At the r2SCAN+rVV10 level, the reaction O-[C5H10F3Si]* + Ru(EtCp)2 → O-Ru(EtCp)* + [C5H10F3Si]EtCp (Ru(EtCp)2 = bis(ethylcyclopentadienyl)ruthenium) at a full inhibitor layer of (dimethylamino)dimethyl(3,3,3-trifluoropropyl)silane (bound by SiMe2(C2H4CF3)(NMe2) + H* → SiC5H10F3* + C2H7N; 2.1 per nm²), less one molecule per cell, on amorphous SiO2 with 4.1 OH/nm² (surface cell area 1.45 nm²) (remark: not checked against measurements; one patch of a glass that a learned potential made; the slab has a lower form) shows a reaction energy from the separated reactants to the adsorbed products of 2.00 eV.
According to rev-vdW-DF2//r2SCAN+rVV10, the reaction [C3H7O]* + MoO2Cl2 → Cl* + [C3H7O]MoO2Cl at a full inhibitor layer of isopropanol (bound by iPrOH → C3H7O* + ½ H2; 5.0 per nm²) on clean TiN(100) surface (surface cell area 1.78 nm²) (remark: not checked against measurements; in the adsorbed product the ligand only bridges to the surface) has a reaction energy from the separated reactants to the adsorbed products of 0.42 eV.
According to rev-vdW-DF2//r2SCAN+rVV10, the reaction [C4H9S]* + TiI4 → I* + [C4H9S]TiI3 at a full inhibitor layer of butanethiol (bound by BuSH → C4H9S* + ½ H2; 6.1 per nm²), less one molecule per cell, on bare copper(111) (surface cell area 1.48 nm²) (remark: not checked against measurements; the separated products may be too high) has a reaction energy to the fully separated products, referenced to the separated reactants of -0.15 eV.
According to r2SCAN+rVV10, the reaction imidazole* → imidazole at a full inhibitor layer of imidazole (bound by imidazole + OH* → C3H3N2* + H2O; 3.3 per nm²) on amorphous HfO2 with 6.7 OH/nm² (surface cell area 1.19 nm²) (remark: this method missed its lab check on layers' densities and losses; one patch of a glass that a learned potential made) has a reaction energy ΔE, products fully separated of 1.86 eV.
At the r2SCAN+rVV10 level, the reaction Ru(EtCp)2 → C14H17Ru* + H* (by C-H scission; Ru(EtCp)2 = bis(ethylcyclopentadienyl)ruthenium) at a full inhibitor layer of aniline (bound by aniline → C6H6N* + H*; 2.7 per nm²) on bare NiSi(010), in the setting Pnma, whose b is the shortest axis (1.13 nm² cell) (remark: not checked against measurements; the slab has a lower form) shows a reaction energy from the separated reactants to the adsorbed products of -0.85 eV.
At the rev-vdW-DF2//r2SCAN+rVV10 level, the reaction Si(OH)(OtBu)3 → Si(OtBu)3* + OH* (Si(OH)(OtBu)3 = tris(tert-butoxy)(hydroxy)silane) at a full inhibitor layer of aniline (bound by aniline → C6H6N* + ½ H2; 2.7 per nm²), less one molecule per cell, on bare tungsten(110) (surface cell area 1.48 nm²) (remark: not checked against measurements) shows a reaction energy from the separated reactants to the adsorbed products of 0.20 eV.
According to HSE06-D3(BJ)//r2SCAN+rVV10, the reaction Ru(cymene)* + H2 → RuH(cymene)* + H* (with that H on an atom that held the fragment) on amorphous MoO3 with 4.1 OH per nm² (a model of molybdenum's native oxide), carrying the product of Ru(cymene)(chd) → Ru(cymene)* + chd (surface cell area 1.46 nm²) (remark: not checked against measurements; one patch of a glass that a learned potential made; the precursor's own reaction is doubtful) has a reaction energy from the separated reactants to the adsorbed products of -0.91 eV.
According to optB88-vdW//r2SCAN+rVV10, the reaction [C6H5S]* + HfCp(NMe2)3 → NMe2* + [C6H5S]Hf(C5H5)(NMe2)2* (HfCp(NMe2)3 = (cyclopentadienyl)tris(dimethylamido)hafnium) at a full inhibitor layer of benzenethiol (bound by PhSH → C6H5S* + ½ H2; 1.9 per nm²) on bare ruthenium(0001) (surface cell area 1.57 nm²) (remark: not checked against measurements) has a reaction energy from the separated reactants to the adsorbed products of 0.05 eV.
At the rev-vdW-DF2//r2SCAN+rVV10 level, the reaction Ta(NtBu)(NMe2)3 → C10H26N4Ta* + H* (by C-H scission; Ta(NtBu)(NMe2)3 = (tert-butylimido)tris(dimethylamido)tantalum) at a full inhibitor layer of aniline (bound by aniline → C6H6N* + ½ H2; 2.6 per nm²) on bare Mo(110) (1.54 nm² cell) (remark: not checked against measurements; other bonds change too) shows a reaction energy from the separated reactants to the adsorbed products of -0.71 eV.
According to HSE06-D3(BJ)//r2SCAN+rVV10, the reaction [C6H6N]* + HfCl4 → Cl* + [C6H6N]HfCl3 at a full inhibitor layer of aniline (bound by aniline → C6H6N* + H*; 2.7 per nm²) on bare amorphous Al2O3 surface (surface cell area 1.11 nm²) (remark: not checked against measurements; one patch of a glass that a learned potential made) has a reaction energy to the fully separated products, referenced to the separated reactants of 0.37 eV.
At the optB88-vdW//r2SCAN+rVV10 level, the reaction Co(C5H5)(CO)* + H2 → CoH(CO)* + CpH on amorphous Si3N4 with 4.3 NH2 and 4.3 NH per nm², carrying the product of CoCp(CO)2 → Co(C5H5)(CO)* + CO (1.16 nm² cell) (remark: not checked against measurements; its edge-sharing tetrahedra may be unusually reactive; one patch of a glass that a learned potential made; the precursor's own reaction is doubtful; the reference surface relaxed to a lower form; the slab has a lower form) shows a reaction energy from the separated reactants to the adsorbed products of 1.38 eV, a reaction energy to the fully separated products, referenced to the separated reactants of 2.02 eV, an annealed-surface reaction energy, separated reactants to separated products of 1.21 eV and a desorption energy E_des of the gas-phase product of 0.64 eV.
According to optB88-vdW//r2SCAN+rVV10, the reaction Si-H* + Hf(MeCp)2Me(OMe) → Si-Hf(MeCp)2(OMe)* + CH4 (Hf(MeCp)2Me(OMe) = methoxo(methyl)bis(methylcyclopentadienyl)hafnium) on H-terminated Si(110) (one H per top-layer Si atom) (surface cell area 1.25 nm²) (remark: not checked against measurements) has a reaction energy from the separated reactants to the adsorbed products of -0.85 eV, a reaction energy to the fully separated products, referenced to the separated reactants of -0.61 eV, an annealed-surface reaction energy, separated reactants to separated products of -0.82 eV and a desorption energy E_des of the gas-phase product of 0.24 eV.
According to HSE06-D3(BJ)//r2SCAN+rVV10, the reaction Cl* + PH2(tBu) → PH(tBu)* + HCl (PH2(tBu) = (tert-butyl)phosphine) on Cl-terminated Si0.5Ge0.5(100)-(2×1) (one Cl per dimer atom) (surface cell area 1.22 nm²) (remark: not checked against measurements; one random arrangement of the alloy) has a reaction energy to the fully separated products, referenced to the separated reactants of -0.01 eV.
At the RPBE//r2SCAN+rVV10 level, the reaction Hf(MeCp)2Me2 → C14H19Hf* + H* (by C-H scission; Hf(MeCp)2Me2 = dimethylbis(methylcyclopentadienyl)hafnium) on bare C54-TiSi2(001) (1.57 nm² cell) (remark: not checked against measurements; other bonds change too; the slab has a lower form) shows a reaction energy from the separated reactants to the adsorbed products of 1.04 eV.